Computed values

[HSE06@PBE] wurtzite ZnSe (P63mc), (10-10) surface, 13.8 Å film: theoretical direct band gap = 2.646 eV; vs experimental value: bulk ZnSe (wurtzite, P63mc): band gap = 2.8 eV
[rev-vdW-DF2] Co2NiSi6 (P-3m1), (11-20) surface, 5.7 Å film (remark: doubtful: it includes the strain energy of another functional's geometry): surface energy σ = 1.84 J/m^2
[PET-OMat-S (machine-learned potential)] orthorhombic NbCr2Ga (Ama2, no. 40): B0 = 148 GPa
[PBE+D3(BJ)] orthorhombic SbSBr (Pnma, no. 62), As substituting for S (As_S), 1 of 8 replaced: lattice constant a = 8.249 Å, unit-cell edge length b = 3.930 Å, c lattice constant = 9.703 Å, ⟨d⟩ from the doped site to its 3 NNs = 2.728 Å, volume change per atom = 0.610 %
[DFT-PBEsol] NbRuAl2 (I-4m2), Ag substituting for Ru, 1 in 8: lattice constant a = 3.910 Å, c lattice constant = 7.916 Å, ⟨d⟩ from the doped site to its 12 NNs = 2.811 Å, volume change per atom = 1.252 %
[WC] θ-Al2Cu(101) surface (I4/mcm, no. 140), 3.8-Å-thick slab: density of electronic states g(E) within roughly 0.2 eV on either side of the Fermi level = 0.505 states/eV per atom
[DFT (LDA)] SnGe4C (P3m1), Sb substituting for Sn, 1 in 4: density of electronic states g(E) within roughly 0.4 eV on either side of the Fermi level = 0.179 states/eV per atom
[hybrid DFT (HSE06)] 2H-SnS2 (P-3m1, no. 164), freestanding sheet, 4-layer: theoretical E_gap = 2.21 eV; vs experimental value: SnS2 (P-3m1): band gap = 2.27 eV (monolayer)